Computed values

According to GGA-PBEsol, Zn4MgS3Te2 (Imm2) (uniaxial [100] strain of -2%) has a calculated band gap Eg of 0.76 eV.